An indium-on-selenium substitution (InSe) in Gd5Se2O10Br3 (space group C2/m, monoclinic) (1 in 4) was studied in PET-OMat-S (machine-learned potential), where its substitution energy equals -0.14 eV.
A bismuth-on-silicon substitution (BiSi) in gittinsite (CaZrSi2O7) (1 in 6) was studied in PBEsol, where its substitution energy equals 7.40 eV.